DFT results

Q: What does PBE give for a 2D sheet of W2MoS5Se (Cm) (1 layer) (remark: doubtful: it includes the strain energy of another functional's geometry)?
A: The heat of formation is -0.84 eV/atom.